Computed values

bare W(110) slab, HfCl4 adsorbed on a full inhibitor layer of (dimethylamino)dimethyl(3,3,3-trifluoropropyl)silane (bound by SiMe2(C2H4CF3)(NMe2) → SiC6H13NF3* + CH3*; 1.3 per nm²), less one molecule per cell,, 1.48 nm² slab cell, gas phase at 10 Pa / transition-state theory on rev-vdW-DF2//r2SCAN+rVV10 (remark: not checked against measurements; with estimated vibrations) / log10(θ) at adsorption-desorption equilibrium for the intact molecule, 250 °C, reactions ignored 0.0
bare Mo(110) slab, reaction C6H5* + H2 → C6H6 + H* at a full inhibitor layer of C6H6 (bound by C6H6 → C6H5* + ½ H2; 2.6 per nm²), surface cell area 1.54 nm² / optB88-vdW//r2SCAN+rVV10 (remark: r2SCAN+rVV10 missed its lab check on layers' densities and losses) / ΔE<sub>rxn</sub> (separated reactants → adsorbed products) -1.00 eV / reaction energy between isolated reactants and isolated products 0.83 eV / ΔE<sub>r</sub> for non-interacting reactants going to non-interacting products, with the surface annealed 0.72 eV / energy of desorption of the volatile product 1.83 eV
clean a-Al<sub>2</sub>O<sub>3</sub> surface, reaction [C6H5N]H* + Ru(EtCp)2 → [C6H5N]Ru(EtCp)* + EtCpH (Ru(EtCp)2 = bis(ethylcyclopentadienyl)ruthenium) at a full inhibitor layer of aniline (bound by aniline → C6H6N* + H*; 2.7 per nm²), less one molecule per cell,, surface cell area 1.11 nm² / rev-vdW-DF2//r2SCAN+rVV10 (remark: not checked against measurements; crowded by its periodic images; one patch of a glass that a learned potential made) / surface reaction barrier starting from the adsorbed state 3.67 eV
amorphous HfO2 with 6.7 OH per nm², reaction [C4H9S]* + HfCp(OMe)3 → OMe* + [C4H9S]Hf(C5H5)(OMe)2 (HfCp(OMe)3 = (cyclopentadienyl)trimethoxohafnium) at a full inhibitor layer of butanethiol (bound by BuSH + OH* → C4H9S* + H2O; 3.3 per nm²), 1.19 nm² cell, gas at 10 Pa / transition-state theory on optB88-vdW//r2SCAN+rVV10 (remark: not checked against measurements; from a constrained structure, not a true saddle; in the adsorbed product the ligand only bridges to the surface; one patch of a glass that a learned potential made; with estimated vibrations) / common logarithm of the net per-site reaction rate in s⁻¹ at 150 °C, competition from other reactions ignored -1.0 / common logarithm of the net per-site reaction rate in s⁻¹ at 250 °C, competition from other reactions ignored -2.2 / common logarithm of the net per-site reaction rate in s⁻¹ at 350 °C, competition from other reactions ignored -2.9
bare NiAl(110), reaction MoO2Cl2 → MoO2Cl2* (between the inhibitors) at a full inhibitor layer of butanethiol (bound by BuSH → C4H9S* + ½ H2; 6.5 per nm²), less one molecule per cell,, 0.92 nm² cell, gas at 10 Pa / transition-state theory on r2SCAN+rVV10 (remark: not checked against measurements; from a constrained structure, not a true saddle; the adsorbed precursor is ionized, so this holds only at about one per cell; the reference layer relaxed to a lower form; the top may be a constrained point on the way into the layer; with estimated vibrations) / log10(A / s⁻¹) for the reaction from the adsorbed state at 400 °C 12.2 / log10(k/s⁻¹) from the adsorbed state at 400 °C 5.6
bare Ru(0001), (2,4-dimethylpentadienyl)(ethylcyclopentadienyl)ruthenium adsorbed on a full inhibitor layer of ethanol (bound by EtOH → C2H5O* + ½ H2; 5.7 per nm²), 1.57 nm² cell / r2SCAN+rVV10 / shortest H···H distance between the molecule and an inhibitor 2.19 Å / vertical position of the precursor's Ru atom relative to the topmost non-hydrogen atom of the unperturbed layer, positive above 3.2 Å / total Bader charge of the adsorbed molecule 0.00 e
hydroxylated rutile-type SnO<sub>2</sub>(110) with 4.7 μ1-OH and 4.7 μ2-OH per nm², reaction O-H* + MoF6 → O-MoF5* + HF, surface cell area 1.29 nm² / r2SCAN+rVV10 (remark: this method missed its lab check on barriers; a lower path may exist; a proton moves first, over the path's highest saddle; other bonds change too; sensitive to the slab's thickness) / transition-state energy (relative to the separated reactants, after a proton's move) -0.91 eV
β-Si3N4(0001) with 6.0 OH and 6.0 NH per nm², carrying the product of O-H* + Ru(EtCp)(dmpd) → O-Ru(EtCp)* + Hdmpd, H2 adsorbed, surface cell area 1.50 nm² / transition-state theory on r2SCAN+rVV10 (remark: not checked against measurements; includes a rearrangement of the surface; the reference surface relaxed to a lower form; the slab has a lower form) / Arrhenius activation energy for molecular desorption (250 °C) 0.48 eV / log10(A<sub>des</sub> / s⁻¹) for molecular desorption at 250 °C 15.3 / common logarithm of k<sub>des</sub> in s⁻¹ for the molecularly adsorbed species leaving intact at 150 °C 9.6 / common logarithm of k<sub>des</sub> in s⁻¹ for the molecularly adsorbed species leaving intact at 250 °C 10.7 / common logarithm of k<sub>des</sub> in s⁻¹ for the molecularly adsorbed species leaving intact at 350 °C 11.4 / common logarithm of k<sub>des</sub> in s⁻¹ for the molecularly adsorbed species leaving intact at 450 °C 11.9